Calculated properties

When RhAl (R-3m) is calculated with GGA-PBE, the Drude plasma energy ħω_p averaged over directions is 4.855 eV, the free-carrier plasma energy in the ab plane is 4.853 eV, the unscreened plasma frequency along c is 4.859 eV, the orientationally averaged ρλ figure of merit is 17.00 10⁻¹⁶ Ω m², the (ρλ)_ab is 17.03 10⁻¹⁶ Ω m² and the ρλ along the c-axis is 16.93 10⁻¹⁶ Ω m².
When Zr₃N₂ (C2/m) is calculated with r²SCAN, the V/N is 14.6 Å³/atom.
We ran GGA-PBEsol on MnCoFeNi5 (P4/mmm) and found that its heat of formation is 0.01 eV atom⁻¹.
We ran GGA-PBE on ZnCd₂S₃ (Cmc2₁) and found that its static dielectric constant is 9.9.